Sn3Ge2SiN8 (R3m), at 3 GPa by HSE12 -> theoretical smallest valence-to-conduction band gap at the same k-point 2.445 eV